Calculated properties

amorphous Si31Te51S18 | r2SCAN with HSE06's shift (remark: a learned potential made the glass) | n at 1550 nm: 2.672